First-principles data

Task: estimate the LDA result for an AgCrSeTe(11$\bar{2}$0) slab in R3m, No. 160 (t$_{film}$ = 5.6 Å).
Answer: γ$_{surf}$ 0.61 J/m²

Q: What does PBE give for an ordered GaP$_{0.4}$As$_{0.6}$(11$\bar{2}$0) slab in R3m, No. 160 (t$_{film}$ = 3.9 Å) (remark: doubtful: it includes the strain energy of another functional's geometry)?
A: The γ$_{surf}$ is 0.47 J/m².

Q: What does PET-OMat-S (machine-learned potential) give for a PtHgSn(1 1 0) slab in F$\bar{4}$3m, No. 216 (t$_{film}$ = 11.3 Å)?
A: The γ$_{surf}$ is 0.61 J/m².

Q: What does PET-OMat-S (machine-learned potential) give for an ordered Cd$_{0.5}$Zn$_{0.5}$Se$_{0.5}$Te$_{0.5}$(11$\bar{2}$0) slab in R3m, No. 160 (t$_{film}$ = 6.3 Å)?
A: The γ$_{surf}$ is 0.17 J/m².

Task: estimate the PBE+D3 result for a LiZn(1 1 0) slab in Pm$\bar{3}$m, No. 221 (t$_{film}$ = 4.3 Å) (remark: doubtful: it includes the strain energy of another functional's geometry).
Answer: γ$_{surf}$ 0.93 J/m²

Q: What does revTPSS give for an In$_2$GaPAs$_2$(0 1 0) slab in Cm, No. 8 (t$_{film}$ = 8.3 Å) (remark: doubtful: it includes the strain energy of another functional's geometry)?
A: The γ$_{surf}$ is 0.51 J/m².

Task: estimate the LDA result for a HfWO$_4$(0 1 0) slab in Cmmm, No. 65 (t$_{film}$ = 10.4 Å) (remark: doubtful: it includes the strain energy of another functional's geometry).
Answer: γ$_{surf}$ 1.29 J/m²

Q: What does PBE give for the (111) surface of Cu2O in Pn-3m (7.5 Å film)?
A: The γ$_{surf}$ is 0.76 J/m².

Q: What does MACE-MPA-0 (machine-learned potential) give for an YAuSn(10$\bar{1}$0) slab in P6$_3$mc, No. 186 (t$_{film}$ = 12.2 Å)?
A: The γ$_{surf}$ is 1.08 J/m².

Task: estimate the PBEsol result for the (100) surface of CoNiGeSi in P21 (4.5 Å film).
Answer: γ$_{surf}$ 1.21 J/m²

Q: What does PBEsol give for an ordered RuGe$_{0.5}$Si$_{0.5}$(1 0 0) slab in P2$_1$, No. 4 (t$_{film}$ = 4.8 Å)?
A: The γ$_{surf}$ is 1.97 J/m².

Task: estimate the PBEsol result for a ScYN$_2$(1 1 0) slab in P4/mmm, No. 123 (t$_{film}$ = 14.1 Å).
Answer: γ$_{surf}$ 1.03 J/m²

Task: estimate the PBEsol result for the (11-20) surface of Zn2PI in R3m (8.1 Å film).
Answer: γ$_{surf}$ 0.33 J/m²

Q: What does PBEsol give for a 1T-rhodium ditelluride(10$\bar{1}$0) slab in P$\bar{3}$m1, No. 164 (t$_{film}$ = 10.2 Å)?
A: The γ$_{surf}$ is 0.83 J/m².

Q: What does PET-OMAD-S (machine-learned potential) give for a CsKS(1 1 0) slab in F$\bar{4}$3m, No. 216 (t$_{film}$ = 13.7 Å)?
A: The γ$_{surf}$ is 0.20 J/m².

Q: What does MACE-MPA-0+D3(BJ) (machine-learned potential) give for the (1 1 0) surface of NbP (niobium phosphide) in I4$_1$md, No. 109 (t$_{film}$ = 5.9 Å)?
A: The γ$_{surf}$ is 2.67 J/m².

Q: What does EAM (force field) give for an ordered W$_{0.4}$Mo$_{0.6}$(0 1 0) slab in Fmmm, No. 69 (t$_{film}$ = 6.7 Å)?
A: The γ$_{surf}$ is 2.32 J/m².

Task: estimate the PBEsol result for the (11-20) surface of MgSnAs2 in R3m (6.4 Å film).
Answer: γ$_{surf}$ 0.59 J/m²

Task: estimate the PBEsol result for an ordered TaGa$_{0.5}$Al$_{0.5}$(1 1 0) slab in Pmmm, No. 47 (t$_{film}$ = 9.3 Å).
Answer: γ$_{surf}$ 1.87 J/m²

Task: estimate the PBEsol result for an AuAg(10$\bar{1}$1) slab in R$\bar{3}$m, No. 166 (t$_{film}$ = 7.5 Å) (remark: doubtful: it includes the strain energy of another functional's geometry).
Answer: γ$_{surf}$ 1.40 J/m²

Task: estimate the LDA result for a PdAu(1 0 0) slab in P4/nmm, No. 129 (t$_{film}$ = 8.6 Å) (remark: doubtful: it includes the strain energy of another functional's geometry).
Answer: γ$_{surf}$ 1.87 J/m²

Task: estimate the PBEsol result for the (0 1 0) surface of lautite (CuAsS) (t$_{film}$ = 7.5 Å).
Answer: γ$_{surf}$ 0.51 J/m²

Task: estimate the PBEsol result for a MnP-type nickel germanide(1 0 0) slab (t$_{film}$ = 8.0 Å).
Answer: γ$_{surf}$ 2.02 J/m²

Task: estimate the PBEsol result for the (001) surface of Co2P in Pnma (6.5 Å film).
Answer: γ$_{surf}$ 2.32 J/m²

Q: What does PBE+U give for a Li$_2$MnO$_2$(0001) slab in P$\bar{3}$m1, No. 164 (t$_{film}$ = 15.7 Å) (remark: doubtful: it includes the strain energy of another functional's geometry)?
A: The γ$_{surf}$ is 0.42 J/m².

Task: estimate the PET-OMAD-S (machine-learned potential) result for the (1 1 1) surface of Pt (platinum) (t$_{film}$ = 9.2 Å).
Answer: γ$_{surf}$ 1.60 J/m²
In the lab, Pt (Fm-3m) shows a mean surface energy of 2.28 J/m² (polycrystal).

Q: What does LDA give for the (0 0 1) surface of In (indium) in I$\bar{4}$3d, No. 220 (t$_{film}$ = 3.9 Å) (remark: doubtful: it includes the strain energy of another functional's geometry)?
A: The γ$_{surf}$ is 0.63 J/m².
Experiment gives In (I4/mmm) a mean surface energy of 0.674 J/m² (high temperature, near melting point).

Q: What does revPBE give for an ordered Cd$_{0.5}$Hg$_{0.5}$S$_{0.5}$Se$_{0.5}$(11$\bar{2}$0) slab in P3m1, No. 156 (t$_{film}$ = 8.4 Å) (remark: doubtful: it includes the strain energy of another functional's geometry)?
A: The γ$_{surf}$ is 0.14 J/m².

Task: estimate the r2SCAN result for a Cd$_4$As$_2$S(11$\bar{2}$0) slab in P3m1, No. 156 (t$_{film}$ = 8.9 Å) (remark: doubtful: it includes the strain energy of another functional's geometry).
Answer: γ$_{surf}$ 0.25 J/m²

Task: estimate the MACE-MPA-0 (machine-learned potential) result for the (11-20) surface of LiAgH3 in R3c (10.0 Å film).
Answer: γ$_{surf}$ 0.27 J/m²

Task: estimate the LDA result for an InGaMgO$_4$(11$\bar{2}$0) slab in R3m, No. 160 (t$_{film}$ = 6.7 Å) (remark: doubtful: it includes the strain energy of another functional's geometry).
Answer: γ$_{surf}$ 1.48 J/m²

Task: estimate the PET-OMat-S (machine-learned potential) result for a CuNi$_3$(1 1 1) slab in Pm$\bar{3}$m, No. 221 (t$_{film}$ = 8.1 Å).
Answer: γ$_{surf}$ 1.90 J/m²